Computed values

Compound; Symmetry; Theory; Result
Sc2Fe2Te5; Cmc21; r²SCAN; calculated energy band gap 0.0 eV
RbSr2Nb3O10; P4/mmm; r²SCAN; bulk modulus 100 GPa